Computed values

SiO2 on Si(001) (model 3), Si atom (bonded to 1 O at 1.64 Å and 3 Si at 2.30 to 2.37 Å; bonded to the added O; 0.8 Å into the Si from the interface) at a Si dangling bond (backed by three Si, a centre of the Pb family) with added OH (charge 0; 0.3 Å into the Si from the interface) in a stack
functional: PBEsol ΔSCF on HSE06 geometries
remark: atoms' shifts narrowly missed their lab check; one small model of the interface; includes a wider rearrangement of the stack; atoms move off their sites; the frozen core made Si's shifts 12% too large in test molecules
Si 2p binding energy shift with respect to the average in the interior of defect-free silicon: 0.47 eV
Si 2p core-level shift in the initial-state approximation, relative to the average for atoms inside the silicon in the absence of the defect: 0.06 eV
final-state contribution to the Si 2p core-level shift relative to the mean line inside defect-free Si: 0.41 eV